DFT results

| crystal | symmetry | case | theory | remark | interatomic distance of the most elongated In-P neighbor pair at 33.8% strain in tension [Å] | interatomic distance of the most elongated In-P neighbor pair at 35% strain in tension [Å] |
|---|---|---|---|---|---|---|
| cubic indium monophosphide | F-43m | uniaxial tension along [100] superimposed on a constant hydrostatic pressure of 8 GPa, other stress components relaxed, stress and strain relative to the hydrostatic state | r2SCAN meta-GGA | past the first instability in r2SCAN | 2.633 | 2.636 |